Computed values

C4 V4 W1 in P2₁/c; r²SCAN; net moment 0.00 μB per atom
Bi1 Cu16 Hg7 In1 Si7 Te32 (001) surface in P-42m; r²SCAN; surface energy 0.35 J/m²